Relaxed structures from a DFT study of the gas-phase oxidative addition Rh(acac)(CO) + HF → RhH(acac)F(CO); acac: acetylacetonate

They can include metastable forms and fragments. Learned potentials proposed many of the starting structures.

A free molecule (6 C, 1 F, 8 H, 3 O and 1 Rh atoms, singlet), relaxed in ωB97X-D3(BJ):
19
pbc="F F F"
Rh 1.715 0.436 1.128
C -0.351 0.883 -2.616
H -0.328 1.983 -2.637
H 0.447 0.526 -3.285
H -1.322 0.53 -2.987
C -0.064 0.411 -1.212
O 1.059 0.802 -0.749
C -0.999 -0.397 -0.548
H -1.917 -0.641 -1.082
C -0.828 -0.962 0.729
C -1.883 -1.882 1.288
H -2.25 -1.465 2.238
H -2.725 -2.025 0.598
H -1.423 -2.855 1.517
O 0.173 -0.782 1.496
C 3.199 1.567 0.889
O 4.079 2.27 0.773
F 2.395 -0.066 2.859
H 1.022 1.667 1.602

The reactants' complex (6 C, 1 F, 8 H, 3 O and 1 Rh atoms, singlet), relaxed in ωB97X-D3(BJ):
19
pbc="F F F"
Rh -1.137 -0.168 1.752
C 0.248 -2.151 -1.826
H 0.887 -1.822 -2.655
H -0.734 -2.455 -2.221
H 0.699 -3.035 -1.347
C 0.052 -1.075 -0.79
O -0.689 -1.401 0.205
C 0.655 0.174 -0.947
H 1.26 0.317 -1.843
C 0.565 1.282 -0.066
C 1.293 2.556 -0.428
H 1.957 2.838 0.403
H 1.879 2.459 -1.351
H 0.556 3.365 -0.548
O -0.076 1.347 1.026
C -1.626 0.84 3.215
O -1.929 1.468 4.123
F -2.139 -2.16 2.064
H -1.718 -2.379 1.233
